Simulation summary

formula & symmetry & system & theory & remark & result \\
\hline
wurtzite-type Al$_{0.67}$Sc$_{0.33}$N with gallium substituted on 25% of the cation sites & - & zero pressure, one Al$_{20}$Sc$_{16}$Ga$_{12}$N$_{48}$ SQS & LDA & - & static dielectric tensor component ε$_{11}$ = ε$_{22}$ at constant strain (3 ∥ c) 10.24; static dielectric constant along c at fixed strain 13.57 \\
an intermediate of the gas-phase oxidative addition RhCl3 + SiH4 → RhH(SiH3)Cl3 & - & singlet, with both the old and the new bonds & PW6B95-D3(BJ)//ωB97X-D3(BJ) & not checked against measurements; a ground state's spin is unsure & ΔH_298 with respect to the isolated reactants -65.8 kJ/mol \\
niobium monophosphide (NbP) & #109 & - & rev-vdW-DF2 & not checked against measurements & ΔH$_f$(298 K) from Nb(s) and P(s, black), harmonic approximation -1.039 eV atom⁻¹ \\
amorphous In-Ga-Zn oxide (In:Ga:Zn = 1:2:1) & - & O atom (bonded to 2 Ga and 1 Zn at 1.83 to 1.95 Å), defect-free, quenched sample 2 & LAK on r²SCAN geometries & such values missed their lab check; a learned potential made the glass & C_Q (e²qQ/h) of ¹⁷O 3.55 MHz \\